The band of the bend of GeH bonded to three Ge (4 modes per cell) at the reacting site after the step PH3(g) → PH2* + H* (at two bonded surface atoms (bare Ge and bare Ge)) on H/Ge(110) (H-capped everywhere but the reacting site) (cell covering 1.4 square nanometres) was studied in rev-vdW-DF2 (remark: not checked against measurements; the product may have lower forms), where its surface-normal component of the infrared intensity per cell equals 2.2 km/mol.
Within DFT (PBEsol), the band of the antisymmetric deformation of CH3 bonded to Si (6 modes per cell) at the reacting site after the step O-H* + SiMe3(NMe2) → O-SiMe3* + HNMe2 on hydroxylated α-Al2O3(0001) slab bearing 15.3 bridging OH per square nanometer of surface (cell covering 1.4 square nanometres) (remark: not checked against measurements; the product may have lower forms; rough, from few k-points) is found to have a per-cell infrared absorption intensity summed over x and y in the surface plane of 1.7 km/mol.
The band of the Sn-Si stretch of SiH2 bonded to Cl and Sn (one mode per cell) at the reacting site after the step SiH2Cl2(g) → SiH2Cl* + Cl* (at the two atoms of one dimer (bare Si and bare Sn)) on Si (001) (2×1 phase, H-capped elsewhere) (cell covering 2.4 square nanometres) was studied in DFT (PBEsol) (remark: not checked against measurements; the product may have lower forms), where its surface-normal component of the infrared intensity per cell equals 0.0 km/mol.
The band of the bend of CH bonded to C and Si (the lower in wavenumber of 2 such; one mode per cell) at the reacting site after the step C2H2(g) → C2H2* (at the two atoms of one dimer (bare Si and bare Si)) on otherwise H-covered 3C-SiC(001)-2×1 (1.5 nm² cell) was studied in rev-vdW-DF2 (remark: not checked against measurements; the product may have lower forms), where its surface-normal component of the infrared intensity per cell equals 0.0 km/mol.
The band of the antisymmetric stretch of H bonded to two Ga (mixed with the symmetric stretch of H bonded to two Ga; one mode per cell) at the reacting site after the step H2O(g) → OH* + H* (at an adatom and the nearest rest atom (bare Ga and bare Ga)) on clean GaN(0001)-2×2 with Ga adatoms (cell covering 1.0 square nanometres) was studied in DFT (PBEsol) (remark: not checked against measurements; the product may have lower forms), where its surface-normal component of the infrared intensity per cell equals 9.8 km/mol.
The band of the antisymmetric N-H stretch of weakly hydrogen-bonded NH2 bonded to Si (5 modes per cell) at the reacting site before the step N-H* + Hf(NMe2)4 → N-Hf(NMe2)3* + HNMe2 on β-Si3N4(0001) covered with NH2 (6.0 nm⁻²) and NH (6.0 nm⁻²) (cell covering 1.5 square nanometres) was studied in rev-vdW-DF2 (remark: not checked against measurements), where its surface-normal component of the infrared intensity per cell equals 18 km/mol.
The band of the rock of NH2 bonded to Al (mixed with the wag of NH2 bonded to Al; the higher in wavenumber of 2 such; one mode per cell) at the reacting site after the step N-H* + HfCl4 → N-HfCl3* + HCl on AlN(10-10) with all Al on-top sites singly occupied by NH2 and all N on-top sites by H (cell covering 0.9 square nanometres) was studied in r2SCAN+rVV10 (remark: not checked against measurements; noisy force constants; the product may have lower forms), where its surface-normal component of the infrared intensity per cell equals 2.8 km/mol.
The band of the umbrella of CH3 bonded to In (2 modes per cell) at the reacting site after the step O-H* + InMe3 → O-InMe2* + CH4 on hydroxylated (101) face of α-cristobalite SiO2 with 4.9 OH nm⁻² present as single silanols (cell covering 1.6 square nanometres) was studied in rev-vdW-DF2 (remark: not checked against measurements; the product may have lower forms), where its surface-normal component of the infrared intensity per cell equals 0.9 km/mol.
The band of the torsion of OH bonded to Hf (3 modes per cell) on hydroxylated (-111) surface of monoclinic HfO2 with 2.3 terminal OH/nm², 2.3 bridging OH/nm² and 2.3 H2O/nm² (cell covering 1.3 square nanometres) was studied in DFT (PBEsol) (remark: not checked against measurements; rough, from few k-points), where its per-cell infrared absorption intensity summed over x and y in the surface plane equals 100 km/mol.
The band of the antisymmetric deformation of CH3 bonded to C (2 modes per cell) at the reacting site after the step EtSH → SEt* + H* (EtSH dissociates at a bond to H) on clean Mo(110) (cell covering 1.1 square nanometres) was studied in rev-vdW-DF2 (remark: not checked against measurements; the product may have lower forms), where its surface-normal component of the infrared intensity per cell equals 2.8 km/mol.
Within DFT (PBEsol), the band of the symmetric Ir-O stretch of O bonded to three Ir (4 modes per cell) on Ir(111), with a quarter layer of O in fcc hollows (2×2) (cell covering 1.0 square nanometres) (remark: not checked against measurements) is found to have a surface-normal component of the infrared intensity per cell of 12 km/mol.
Within DFT (PBEsol), the band of the Zn-O stretch of O bonded to Mo and Zn (mixed with the skeletal bend at Mo bonded to Cl and four O; one mode per cell) at the reacting site after the step O-H* + MoO2Cl2 → O-MoO2Cl* + HCl on hydroxylated wurtzite ZnO(0001) (5.6 bridging OH/nm²) (cell covering 1.1 square nanometres) (remark: not checked against measurements; the slab has an unscreened polarization field; the product may have lower forms) is found to have a surface-normal component of the infrared intensity per cell of 13 km/mol.
The band of the antisymmetric C-H stretch of CH3 bonded to N (the higher in wavenumber of 2 such; 3 modes per cell) at the reacting site after the step Si-H* + Hf(NMe2)4 → Si-Hf(NMe2)3* + HNMe2 on Si0.5Ge0.5(100)-(2×1) at 1 ML H coverage (one H on each dimer atom) (cell covering 1.2 square nanometres) was studied in rev-vdW-DF2 (remark: not checked against measurements; one random arrangement of the alloy; the product may have lower forms), where its surface-normal component of the infrared intensity per cell equals 4.2 km/mol.
The band of the in-plane vibration of H bonded to three Ru (the lower in wavenumber of 2 such; one mode per cell) at the reacting site after the step NH3 → NH2* + H* (NH3 dissociates at a bond to H) on bare Ru(0001) (1.0 nm² cell) was studied in r2SCAN+rVV10 (remark: not checked against measurements; the product may have lower forms), where its surface-normal component of the infrared intensity per cell equals 0.1 km/mol.